Calculated properties

Formula	Space group	Case	Functional	Theoretical band gap [eV]	experimental value
Mg$_{3}$HfSe$_{2}$Br$_{6}$	P2$_{1}$/c, monoclinic	-	hybrid DFT (HSE06)	2.68	-
Sr$_{2}$ZrTaO$_{6}$	Fm-3m, cubic	with the lattice vectors of Ba$_{2}$ZrTaO$_{6}$	HSEsol+SOC	0.00	-
beta-quartz GeO2	P6222	-	HSE12s	5.73	GeO2 (rutile, P42/mnm): band gap 4.68 eV
GeSiC2	R3m	at 1.5 GPa	hybrid DFT (HSE06)	0.00	-
C$_{4}$H$_{4}$N$_{8}$O$_{2}$	P2$_{1}$/c, monoclinic	+2.4% axial strain along [001] at fixed cross-section	DFT (r2SCAN)	2.56	-
VFe$_{5}$S$_{8}$	Pm, monoclinic	biaxial ε$_{∥}$ = -0.8%, (001) plane	DFT (PBEsol)	0.00	-
Cu$_{3}$In$_{4}$Sn	P4mm, tetragonal	-	rev-vdW-DF2	0.00	-
Gd$_{2}$BiO$_{2}$	I4/mmm, tetragonal	under +4.5% shear between [100] and [001]	hybrid DFT (HSE06)	0.00	-
WMo$_{2}$Se$_{2}$Te$_{4}$	P-6m2, hexagonal	-	DFT (LDA)	0.47	-
CuIn$_{4}$MnSe$_{8}$	R3m, rhombohedral	-	DFT (PBEsol)	0.00	-
Ta$_{3}$NbO$_{6}$	P-1, triclinic	-1.2% strain applied along the [100] axis	hybrid DFT (HSE06)	0.88	-
Ga2Al6P6BiSb	Cm	at 1.5 GPa	DFT (PBEsol)	0.00	-
MgSnF6	R-3	at 10 GPa	evGW0@r2SCAN	10.48	-
Ti$_{2}$SnN	P6$_{3}$/mmc, hexagonal	biaxial ε$_{∥}$ = +2%, (0001) plane	DFT (PBEsol)	0.00	-
GaAl$_{3}$P$_{2}$As$_{2}$	Amm2, orthorhombic	-	DFT (LDA)	1.28	-
SrBi2O6	P-31m	+3% uniaxial strain along [11-20]	evGW0@PBEsol	2.68	unstrained SrBi2O6 (P-31m): optical gap 1.93 eV (diffuse reflectance)